DFT results

At the transition-state theory on r²SCAN+rVV10 level, tetrakis(dimethylamido)zirconium adsorbed on a full inhibitor layer of bis(dimethylamino)dimethylsilane (bound by SiMe2(NMe2)2 + H* → SiC4H12N* + C2H7N; 2.1 per nm²), less one molecule per cell, on a-SiO₂ with an OH site density of 4.1 sites/nm² (A = 1.45 nm² per cell) (remark: not checked against measurements; one patch of a glass that a learned potential made; the reference layer relaxed to a lower form; the slab has a lower form; with estimated vibrations) shows an Arrhenius parameter Ea of molecular desorption at 250 °C of 0.66 eV, a log10 of the prefactor of molecular desorption in s⁻¹ at 250 °C of 19.0, a log10 of the first-order rate constant for molecular desorption in s⁻¹ at 150 °C of 11.1 and a log10 of the first-order rate constant for molecular desorption in s⁻¹ at 250 °C of 12.6.